AlAs:Ge (F-43m, N_Ge = 3.4×10²⁰ cm⁻³, 1.56% of Al sites), ordered array of charge-neutral dopants, undoped r2SCAN cell parameters, dopant point group -43m by r²SCAN (remark: not checked against measurements) → avg. NN bond length at the Ge atom 2.531 angstrom, Ge off-centering distance 0.00 angstrom, total moment μ_tot per dopant 0.63 μ_B, average first-shell distance around the replaced atom in the undoped lattice 2.459 angstrom
γ-InSe (R3m) doped with Ge on 3.12% of the In sites (5.3×10²⁰ cm⁻³), bulk layered crystal, periodic array of neutral dopants, site beside 3 Se and 1 In (in its layer's upper half, along z), at the undoped r2SCAN+rVV10 lattice, site symmetry 3m by r²SCAN+rVV10 (remark: not checked against measurements; another form is close in energy, and other methods may prefer it) → avg. NN bond length at the Ge atom 2.617 angstrom, min. NN distance of Ge 2.542 angstrom, maximum nearest-neighbour distance of Ge 2.842 angstrom, Ge off-centering distance 0.11 angstrom, total moment μ_tot per dopant 0.93 μ_B, average first-shell distance around the replaced atom in the undoped lattice 2.680 angstrom